Computed values

TiNb₄C₄ (001) surface (I4/m, no. 87), 4.4 Å thick film by DFT-LDA -> mean density of states in a window of roughly ±0.2 eV centred on EF 0.517 states/eV per atom
Pd₆Sn₂Si, (101̄0) surface slab, thickness: approx. 12 Å, indexing: ordered cell, substitution: Ag for outermost Pd by HSE06 hybrid DFT -> mean density of states in a window of roughly ±0.2 eV centred on EF 0.232 states/eV per atom
Ba₂ScO₄ (I4/mmm, no. 139) by DFT-LDA -> mean density of states in a window of roughly ±0.2 eV centred on EF 1.163 states/eV per atom
Pd6ZnIn5 (C2/m), (010) surface, 6.8 Å film by HSE06 hybrid DFT (remark: doubtful: the k-mesh, or the interpolation on it, may be too coarse) -> mean density of states in a window of roughly ±0.2 eV centred on EF 0.310 states/eV per atom